{"formula": "uncovered (110) face of tungsten", "case": "Br atom (in Br2Ti; bonded to Ti, and to W of the surface; one of 2 alike) of reacted TiBr4 (split into Br2Ti (on W) and 2 × Br (on W)), adsorption density 0.88 nm⁻²", "xc": "r2SCAN ΔSCF on r2SCAN+rVV10 geometries", "remark": "its lab check passed, but had no case like this; other products may be lower", "core-level Br 3d5/2 binding energy (from the Fermi level, calibrated to one measured line) [eV]": 69.31}
{"formula": "β-Si3N4(0001) with 6.0 Si-H and 6.0 NH per nm²", "case": "Br atom (no bond to the surface; accepting 3 H bonds from N) of reacted HBr (split into Br (with no bond to the surface) and H (on N)), coverage 0.67 per nm²", "xc": "PBEsol ΔSCF on r2SCAN+rVV10 geometries", "remark": "its lab check passed, but had no case like this; other products may be lower", "core-level Br 3d5/2 binding energy (from the vacuum level of the adsorbate-free surface, calibrated to one measured line) [eV]": 71.64}
{"formula": "uncovered (111) face of CoSi2 with a terminal silicon–cobalt–silicon trilayer", "case": "Br atom (in Br3Ti; bonded to Ti) of reacted TiBr4 (split into Br3Ti (on Co and Si) and Br (on Co and Si)), adsorption density 0.91 nm⁻²", "xc": "RPBE ΔSCF on r2SCAN+rVV10 geometries", "remark": "its lab check passed, but had no case like this; other products may be lower", "core-level Br 3d5/2 binding energy (from the Fermi level, calibrated to one measured line) [eV]": 68.16}
{"formula": "bare C54-TiSi2(001)", "case": "Br atom (bonded to Ti of the surface; one of 2 alike) of reacted SiBr4 (split into Br2Si (on Si and Ti) and 2 × Br (on Ti)), coverage 0.64 per nm²", "xc": "RPBE ΔSCF on r2SCAN+rVV10 geometries", "remark": "its lab check passed, but had no case like this; the thin slab distorts; the surface is metastable, as it has a lower form; other products may be lower", "core-level Br 3d5/2 binding energy (from the Fermi level, calibrated to one measured line) [eV]": 68.40}
{"formula": "hydroxylated monoclinic ZrO2(-111), with 4.5 bridging OH per nm²", "case": "Br atom (bonded to H, and to Zr of the surface) of intact adsorbed HBr, coverage 0.75 per nm²", "xc": "PBEsol ΔSCF on r2SCAN+rVV10 geometries", "remark": "its lab check passed, but had no case like this; at best metastable, as a reacted form is lower", "core-level Br 3d5/2 binding energy (from the vacuum level of the adsorbate-free surface, calibrated to one measured line) [eV]": 76.29}